First-principles data

formula, space group, method, mean atomic volume [Å³/atom]
tin ditelluride (SnTe₂), P6₃mc, PBEsol, 30.1